{"formula": "α-GaN", "case": "Cd-for-Ga substitution (Cd_Ga), charge 0, spin 1/2, about Cs symmetry, nucleus: Ga with 4 N at 1.94 to 1.95 Å, 1.95 Å from the atom with the most spin", "xc": "r2SCAN on HSE06 geometries", "⁶⁹Ga quadrupolar coupling constant C_Q [MHz]": 9.39, "Voronoi spin population of the atom [electrons]": -0.003}
{"formula": "monoclinic Ga₂O₃", "case": "Li-for-Ga substitution (Li_Ga), charge +1, spin 3/2, on the Ga site with 4 O at a mean 1.84 Å, about Cs symmetry, nucleus: Ga with 6 O at 1.93 to 2.06 Å, 4.39 Å from the atom with the most spin, mean of 2 alike", "xc": "r2SCAN on HSE06 geometries", "remark": "the ground state is unsure; the sign means little, as η is near 1", "⁶⁹Ga quadrupolar coupling constant C_Q [MHz]": 10.1}